{"compound": "Cd5ZnSe5Te", "space_group": "P3", "method": "ωB97X", "calculated band gap [eV]": 5.62}